DFT results

formula  space group  case  theory  remark  electron affinity [eV]
ZrS2Br2  -  S_Br^× in a sheet, 30 atoms per supercell  hybrid DFT (HSE06)  doubtful  5.6
Na2AgAsS4  I-4  (100) surface, 3.5 Å film  TASK  -  3.2
sodium thallium iodide (Na4TlI5)  Immm  (010) surface plane, t_film = 9.9 Å  MS-B86bl  -  2.1
K2NaSbO4(100) surface  I-4  t_film = 12.2 Å  DFT (LDA)  -  3.5
Li2EuGeS4(100) surface  I-42m  t_film = 13.0 Å  DFT (r2SCAN)  -  4.1
magnesium zinc nitride (Mg2ZnN2)  C2/m  (100) surface plane, t_film = 18.5 Å  HISS  -  3.0
Pt2SSe3  -  sheet  DFT-PBEsol  -  4.4
Cd4HgS4Se  Imm2  (100) surface, 8.3 Å film  TM  -  4.4
Na2PdH6  Fm-3m  (111) surface, 4.2 Å film  WC  -  2.0
Pt3NiO8  R-3m  sheet, 1 layer  DFT-PBEsol  -  6.4
mercury vanadium oxide (HgVO3)  P-1  2D slab, 2L  DFT (LDA)  -  5.9
platinum palladium selenide (PtPd3Se8)  C2/m  2D slab, 1-layer slab  HSE06+D3(BJ)  doubtful: this k-mesh is coarse for a metal  4.7
In2SiS2Se  P-1  sheet, 2 layers  HISS  -  2.8
barium terbium niobium oxide (Ba2TbNbO6)  I4/m  (100) surface plane, t_film = 8.9 Å  hybrid DFT (HSE06)  -  2.0
sodium cobalt oxide (Na3CoO2)  P42/mnm  (100) surface plane, t_film = 9.3 Å  DFT (r2SCAN)  -  1.7
tellurium trioxide  C2/m  2D slab, 2L  HSE06+D3  -  6.1
indium aluminum arsenide (In3AlAs4)  P3m1  (11-20) surface plane, t_film = 4.2 Å  hybrid DFT (HSE06)  -  3.3
CaBiO2I  I4mm  (100) surface, 6.0 Å film  DFT-PBEsol  -  3.7
Mg2SeI2  -  S_Se in a sheet, sublattice concentration 1/7  DFT (r2SCAN)  -  3.2
Cs5H4Br  C2/m  (010) surface, 9.1 Å film  DFT-PBEsol  -  0.8
FrSeO2F(010) surface  P21/m  t_film = 13.2 Å  sX-LDA  -  2.7
tetragonal perovskite cesium strontium chloride(100) surface  -  t_film = 3.9 Å  DFT-PBEsol  -  2.1
Cs2TeCl4Br2  I4/mmm  (100) surface, 15.1 Å film  DFT-PBEsol  -  4.0
indium aluminum arsenide (InAl3As4)  P3m1  (11-20) surface plane, t_film = 6.1 Å  HLE16  -  4.9